DFT results

1. Cd3CoC4O12 in R-3: PBE+U net spin moment 0.15 μB/atom
2. zircon lutetium orthovanadate, +1.5% uniaxial strain parallel to [001]: PET-OMat-S (machine-learned potential) lowest optical-branch frequency at the BZ center (negative for an imaginary mode) 93.78 cm-1